Calculated properties

crystal & space group & functional & remark & intrinsic Seebeck coefficient along the a axis at 600 K [uV/K] & intrinsic Seebeck coefficient along the a axis at 900 K [uV/K] & undoped c-axis Seebeck coefficient at 600 K [uV/K] & undoped c-axis Seebeck coefficient at 900 K [uV/K] \\
\hline
chalcopyrite silver gallium diselenide & I$\bar{4}$2d & r2SCAN + SOC & The undoped crystal's own electrons and holes change the coefficient by 10 μV/K or more up to 10¹⁸ per cm³ at 900 K, and the second set's often at heavier doping and lower temperature too. Those values hang on the gap, and on giving electrons and holes the same relaxation time. r2SCAN usually makes a gap too narrow. HSE06 gives these bands a gap of 1.37 eV & -514 & -351 & -489 & -357 \\